Task: estimate the r²SCAN result for Mo4La2O15 in P2_1/c ((001) plane strained biaxially by +0.5%).
Answer: E_strained − E_unstrained 0.195 meV/atom and average of the two in-plane principal stresses (tension taken as positive) 0.446 GPa